First-principles data

## Ag3CuCo2Sn2 (No. 166), neutral Sn vacancy defect, supercell of 32 atoms
DFT (PBEsol) results
remark: doubtful
net spin magnetic moment per cell: 5.455 μB

## PbSn3Te4 (No. 65)
SG4 results
heat of formation: -0.32 eV/atom